{"compound": "phosphosilicate glass with one P to eight Si (modelled as Si32P4O74)", "system": "one Xe atom, at one cell's bottleneck, centred 2.83 Å from the nearest atom of the undisturbed glass, closest contact Xe to O 3.06 Å", "method": "r²SCAN on r²SCAN+rVV10 geometries", "remark": "not checked against measurements; the glass is a bond-switching model; bonds of the glass change; the gas only turns or shifts at the saddle; counted from a lower form of the glass", "permeation energy barrier ΔE_perm (top of the easiest pathway through the glass, with the free gas as zero) [eV]": 2.42, "Ea for diffusion (highest transition state on the easiest route through the glass vs. the most stable site) [eV]": 2.16}
{"compound": "porous OSG low-k dielectric (SiCOH) with Si:CH3 = 3:2 (represented by Si₂₇C₁₈O₄₅H₅₄)", "system": "one Ar atom", "method": "r²SCAN on r²SCAN+rVV10 geometries", "remark": "not checked against measurements; the glass is a bond-switching model; in some cells the top is approximate, as no saddle converged", "activation energy for permeation, from the gas phase to the top of the easiest path through the glass (median of 5 cells) [eV]": -0.02, "median migration energy Em of 5 model cells (deepest site to the peak of the lowest-barrier path across the glass) [eV]": 0.03}
{"compound": "organosilicate glass (SiCOH) with one methyl group to each Si (modelled as Si22C22O33H66)", "system": "one He atom, at one cell's bottleneck, centred 1.33 Å from the nearest atom of the undisturbed glass, closest contact He to H 2.20 Å", "method": "r²SCAN+rVV10", "remark": "not checked against measurements; the glass is a bond-switching model", "permeation energy barrier ΔE_perm (top of the easiest pathway through the glass, with the free gas as zero) [eV]": 0.19, "Ea for diffusion (highest transition state on the easiest route through the glass vs. the most stable site) [eV]": 0.21, "ΔE_ZPE for the barrier to permeation [eV]": 0.03}
{"compound": "SiO₂ in the amorphous state", "system": "one Ne atom, at one cell's bottleneck, in a ring of 7 Si and 7 O atoms, centred 2.05 Å from the nearest atom of the undisturbed glass, closest contact Ne to O 2.49 Å", "method": "PBE0-D3(BJ) on r²SCAN+rVV10 geometries", "remark": "not checked against measurements; a learned potential made the glass", "permeation energy barrier ΔE_perm (top of the easiest pathway through the glass, with the free gas as zero) [eV]": 0.39, "Ea for diffusion (highest transition state on the easiest route through the glass vs. the most stable site) [eV]": 0.48}
{"compound": "amorphous organosilica (SiCOH) with a quarter of its siloxane linkages replaced by Si-CH₂-Si (represented by Si₃₂C₁₆O₄₈H₃₂)", "system": "one NH3 molecule, at one cell's bottleneck, centred 1.92 Å from the nearest atom of the undisturbed glass, closest contact H to H 1.93 Å", "method": "rev-vdW-DF2 on r²SCAN+rVV10 geometries", "remark": "not checked against measurements; the glass is a bond-switching model; a lower path may be missing; the top is approximate, as no saddle converged", "permeation energy barrier ΔE_perm (top of the easiest pathway through the glass, with the free gas as zero) [eV]": 0.71, "Ea for diffusion (highest transition state on the easiest route through the glass vs. the most stable site) [eV]": 1.21}
{"compound": "a-SiC:H with 42 at.% H (modeled as Si₄₀C₄₄H₆₀)", "system": "one H2 molecule, at one cell's bottleneck, in a ring of 9 Si and 9 C atoms, centred 1.65 Å from the nearest atom of the undisturbed glass, closest contact H to H 1.85 Å", "method": "PBE0-D3(BJ) on r²SCAN+rVV10 geometries", "remark": "not checked against measurements; the glass is a bond-switching model", "permeation energy barrier ΔE_perm (top of the easiest pathway through the glass, with the free gas as zero) [eV]": 0.66, "Ea for diffusion (highest transition state on the easiest route through the glass vs. the most stable site) [eV]": 0.82}
{"compound": "amorphous Si₄₄N₆₂H₂₆ (a model of SiN:H at 20 at.% H concentration)", "system": "one H2 molecule, at one cell's bottleneck, in a ring of 6 Si and 6 N atoms, centred 1.23 Å from the nearest atom of the undisturbed glass, closest contact H to H 1.65 Å", "method": "PBE0-D3(BJ) on r²SCAN+rVV10 geometries", "remark": "not checked against measurements; the glass is a bond-switching model", "permeation energy barrier ΔE_perm (top of the easiest pathway through the glass, with the free gas as zero) [eV]": 1.41, "Ea for diffusion (highest transition state on the easiest route through the glass vs. the most stable site) [eV]": 1.60}
{"compound": "amorphous Si4O5N2", "system": "one Ar atom, at one cell's bottleneck, in a ring of 8 Si, 4 N and 4 O atoms, centred 1.83 Å from the nearest atom of the undisturbed glass, closest contact Ar to O 2.45 Å", "method": "r²SCAN+rVV10", "remark": "not checked against measurements; a learned potential made the glass", "permeation energy barrier ΔE_perm (top of the easiest pathway through the glass, with the free gas as zero) [eV]": 2.98, "Ea for diffusion (highest transition state on the easiest route through the glass vs. the most stable site) [eV]": 3.01, "ΔE_ZPE for the barrier to permeation [eV]": 0.03}
{"compound": "organosilicate glass (SiCOH) with one methyl group to three Si (modelled as Si30C10O55H30)", "system": "one CO molecule, at one cell's bottleneck, in a ring of 12 Si and 12 O atoms, centred 1.68 Å from the nearest atom of the undisturbed glass, closest contact O to H 2.33 Å", "method": "PBE0-D3(BJ) on r²SCAN+rVV10 geometries", "remark": "not checked against measurements; the glass is a bond-switching model", "permeation energy barrier ΔE_perm (top of the easiest pathway through the glass, with the free gas as zero) [eV]": 0.34, "Ea for diffusion (highest transition state on the easiest route through the glass vs. the most stable site) [eV]": 0.59}
{"compound": "amorphous TiO2", "system": "one Ar atom, at one cell's bottleneck, centred 1.37 Å from the nearest atom of the undisturbed glass, closest contact Ar to O 2.49 Å", "method": "PBE0-D3(BJ) on r²SCAN+rVV10 geometries", "remark": "not checked against measurements; a learned potential made the glass; bonds of the glass change; what the saddle joins is unconfirmed; the barrier is only a lower bound for its path; a lower path may be missing; the top is approximate, as no saddle converged", "permeation energy barrier ΔE_perm (top of the easiest pathway through the glass, with the free gas as zero) [eV]": 4.08, "Ea for diffusion (highest transition state on the easiest route through the glass vs. the most stable site) [eV]": 2.80}
{"compound": "non-crystalline SiO₂ with 1 mol of OH per 6 mol of Si (simulation cell Si₃₆O₇₅H₆)", "system": "one triplet O2 molecule", "method": "rev-vdW-DF2 on r²SCAN+rVV10 geometries", "remark": "not checked against measurements; the glass is a bond-switching model; the search can miss sites where the gas takes an electron or reacts", "activation energy for permeation, from the gas phase to the top of the easiest path through the glass (median of 5 cells) [eV]": 0.73, "median migration energy Em of 5 model cells (deepest site to the peak of the lowest-barrier path across the glass) [eV]": 0.97}
{"compound": "amorphous SiOCN with 11 at.% H (Si₄₀O₄₀N₁₈C₁₀H₁₄ model)", "system": "one HF molecule", "method": "r²SCAN+rVV10", "remark": "not checked against measurements; the glass is a bond-switching model; for the intact gas, which may also react with the glass; in some cells one of the path's saddles is unconfirmed, so the barrier may be too low, or the gas only turns or shifts at the saddle", "activation energy for permeation, from the gas phase to the top of the easiest path through the glass (median of 5 cells) [eV]": -0.22, "ZPVE-corrected permeation energy barrier (top of the easiest percolation path through the glass, free gas taken as zero, median over 5 cells) [eV]": -0.19, "median migration energy Em of 5 model cells (deepest site to the peak of the lowest-barrier path across the glass) [eV]": 0.60, "E_top − E_site for diffusion, ZPE included (highest point of the easiest path through the glass above the lowest-energy site, 5-cell median) [eV]": 0.59}
{"compound": "HfSiO₄ in the amorphous state", "system": "one H2O molecule, at one cell's bottleneck, in a ring of 2 Hf, 5 Si and 7 O atoms, centred 1.82 Å from the nearest atom of the undisturbed glass, closest contact H to O 1.77 Å", "method": "rev-vdW-DF2 on r²SCAN+rVV10 geometries", "remark": "not checked against measurements; a learned potential made the glass; for the intact gas, which may also react with the glass", "permeation energy barrier ΔE_perm (top of the easiest pathway through the glass, with the free gas as zero) [eV]": 0.31, "Ea for diffusion (highest transition state on the easiest route through the glass vs. the most stable site) [eV]": 1.58}
{"compound": "hydrogenated amorphous silicon carbonitride (SiCN:H) with 21% H (modelled as Si46N32C26H28)", "system": "one CO molecule, at one cell's bottleneck, in a ring of 9 Si, 4 C and 5 N atoms, centred 1.4 Å from the nearest atom of the undisturbed glass, closest contact O to H 1.93 Å", "method": "r²SCAN+rVV10", "remark": "not checked against measurements; the glass is a bond-switching model; for the intact gas, which may also react with the glass", "permeation energy barrier ΔE_perm (top of the easiest pathway through the glass, with the free gas as zero) [eV]": 2.09, "Ea for diffusion (highest transition state on the easiest route through the glass vs. the most stable site) [eV]": 1.99, "ΔE_ZPE for the barrier to permeation [eV]": 0.06}
{"compound": "ZrO₂ in the amorphous state", "system": "one Kr atom, at one cell's bottleneck, in a ring of 5 Zr and 5 O atoms, centred 1.79 Å from the nearest atom of the undisturbed glass, closest contact Kr to O 2.52 Å", "method": "PBE0-D3(BJ) on r²SCAN+rVV10 geometries", "remark": "not checked against measurements; a learned potential made the glass; bonds of the glass change; a lower path may be missing", "permeation energy barrier ΔE_perm (top of the easiest pathway through the glass, with the free gas as zero) [eV]": 5.53, "Ea for diffusion (highest transition state on the easiest route through the glass vs. the most stable site) [eV]": 3.82}
{"compound": "a-BN with sp² hybridization", "system": "one Ne atom, at one cell's bottleneck, in a ring of 7 B and 7 N atoms, centred 1.63 Å from the nearest atom of the undisturbed glass, closest contact Ne to N 2.33 Å", "method": "PBE0-D3(BJ) on r²SCAN+rVV10 geometries", "remark": "not checked against measurements; the glass is a bond-switching model; bonds of the glass change", "permeation energy barrier ΔE_perm (top of the easiest pathway through the glass, with the free gas as zero) [eV]": 1.72, "Ea for diffusion (highest transition state on the easiest route through the glass vs. the most stable site) [eV]": 1.81}
{"compound": "amorphous SiBCN with 8 at.% H (Si₂₈B₂₄N₅₄C₈H₁₀ model)", "system": "one Ar atom, at one cell's bottleneck, in a ring of 4 Si, 3 B and 7 N atoms, centred 1.73 Å from the nearest atom of the undisturbed glass, closest contact Ar to H 2.07 Å", "method": "rev-vdW-DF2 on r²SCAN+rVV10 geometries", "remark": "not checked against measurements; the glass is a bond-switching model", "permeation energy barrier ΔE_perm (top of the easiest pathway through the glass, with the free gas as zero) [eV]": 4.20, "Ea for diffusion (highest transition state on the easiest route through the glass vs. the most stable site) [eV]": 4.28}
{"compound": "Al₂SiO₅ in the amorphous state", "system": "one N2 molecule, at one cell's bottleneck, in a ring of 3 Al, 3 Si and 6 O atoms, centred 1.59 Å from the nearest atom of the undisturbed glass, closest contact N to O 2.37 Å", "method": "r²SCAN on r²SCAN+rVV10 geometries", "remark": "not checked against measurements; a learned potential made the glass; bonds of the glass change", "permeation energy barrier ΔE_perm (top of the easiest pathway through the glass, with the free gas as zero) [eV]": 2.77, "Ea for diffusion (highest transition state on the easiest route through the glass vs. the most stable site) [eV]": 2.86}
{"compound": "Al₃O₃N in the amorphous state", "system": "one H2 molecule, at one cell's bottleneck, in a ring of 5 Al, 1 N and 4 O atoms, centred 1.59 Å from the nearest atom of the undisturbed glass, closest contact H to O 1.40 Å", "method": "rev-vdW-DF2 on r²SCAN+rVV10 geometries", "remark": "not checked against measurements; a learned potential made the glass; for the intact gas, which may also react with the glass", "permeation energy barrier ΔE_perm (top of the easiest pathway through the glass, with the free gas as zero) [eV]": 1.94, "Ea for diffusion (highest transition state on the easiest route through the glass vs. the most stable site) [eV]": 1.83}
{"compound": "fluorosilicate glass (SiOF) with 7% F (modelled as Si36F8O68)", "system": "one H2O molecule, at one cell's bottleneck, in a ring of 7 Si and 7 O atoms, centred 2.08 Å from the nearest atom of the undisturbed glass, closest contact H to O 2.17 Å", "method": "rev-vdW-DF2 on r²SCAN+rVV10 geometries", "remark": "not checked against measurements; the glass is a bond-switching model; one of the path's saddles is unconfirmed, so the barrier may be too low", "permeation energy barrier ΔE_perm (top of the easiest pathway through the glass, with the free gas as zero) [eV]": 0.09, "Ea for diffusion (highest transition state on the easiest route through the glass vs. the most stable site) [eV]": 0.63}
{"compound": "hydrogenated amorphous carbon (a-C:H) with 36% H (modelled as C96H54)", "system": "one N2 molecule, at one cell's bottleneck, in a ring of 17 C atoms, centred 1.58 Å from the nearest atom of the undisturbed glass, closest contact N to H 2.01 Å", "method": "rev-vdW-DF2 on r²SCAN+rVV10 geometries", "remark": "not checked against measurements; the glass is a bond-switching model; for the intact gas, which may also react with the glass", "permeation energy barrier ΔE_perm (top of the easiest pathway through the glass, with the free gas as zero) [eV]": 2.01, "Ea for diffusion (highest transition state on the easiest route through the glass vs. the most stable site) [eV]": 2.06}
{"compound": "hydrogenated amorphous silicon carbon nitride (SiCN:H) with 39 at.% H (model composition Si₃₆N₂₂C₂₈H₅₄)", "system": "one CO2 molecule", "method": "r²SCAN+rVV10", "remark": "not checked against measurements; the glass is a bond-switching model; for the intact gas, which may also react with the glass; in some cells the top is approximate, as no saddle converged", "activation energy for permeation, from the gas phase to the top of the easiest path through the glass (median of 5 cells) [eV]": 0.18, "ZPVE-corrected permeation energy barrier (top of the easiest percolation path through the glass, free gas taken as zero, median over 5 cells) [eV]": 0.21, "median migration energy Em of 5 model cells (deepest site to the peak of the lowest-barrier path across the glass) [eV]": 0.65, "E_top − E_site for diffusion, ZPE included (highest point of the easiest path through the glass above the lowest-energy site, 5-cell median) [eV]": 0.65}
{"compound": "borophosphosilicate glass with three B and two P to 14 Si (modelled as Si28B6P4O75)", "system": "one N2 molecule, at one cell's bottleneck, in a ring of 7 Si, 1 B, 3 P and 11 O atoms, centred 2.39 Å from the nearest atom of the undisturbed glass, closest contact N to O 2.58 Å", "method": "r²SCAN+rVV10", "remark": "not checked against measurements; the glass is a bond-switching model", "permeation energy barrier ΔE_perm (top of the easiest pathway through the glass, with the free gas as zero) [eV]": 0.48, "Ea for diffusion (highest transition state on the easiest route through the glass vs. the most stable site) [eV]": 0.76, "ΔE_ZPE for the barrier to permeation [eV]": 0.05}
{"compound": "Al₂O₃ in the amorphous state", "system": "one H2O molecule", "method": "PBE0-D3(BJ) on r²SCAN+rVV10 geometries", "remark": "not checked against measurements; a learned potential made the glass; for the intact gas, which may also react with the glass; may be too low, as a cell with no path isn't counted; in some cells the gas reacts beyond the saddle, or a lower path may be missing", "barrier to permeation (highest point of the easiest path through the glass, relative to the free gas, median from one cell) [eV]": 2.04, "barrier to diffusion (highest point of the easiest path through the glass, relative to the lowest site, median from one cell) [eV]": 3.22}